Computed values

CdV2O4 (Cmcm); HSE06 hybrid DFT (remark: not the ground state; doubtful: it relaxed to a cell whose proportions differ from the given one's by over 8%); net moment 0.57 μB per atom
trigonal CsMnOsO6 (No. 149); r2SCAN meta-GGA; net moment 0.44 μB per atom
tetragonal Co4Fe3Ni (No. 115), under 6 GPa; HSE06 hybrid DFT; net moment 2.05 μB per atom
cubic Mn3B7O13Br, parallel spins; TASK; net moment 0.62 μB per atom
tetragonal TaMnPtRh (No. 119); r2SCAN meta-GGA; net moment 0.00 μB per atom
IrNi12Ga3 (P4/mmm); r2SCAN meta-GGA; net moment 0.31 μB per atom
tetragonal HfMn2Cu (No. 123); DFT (PBEsol); net moment 1.16 μB per atom
orthorhombic CrPt (No. 51); PBEsol+SOC; net moment 0.00 μB per atom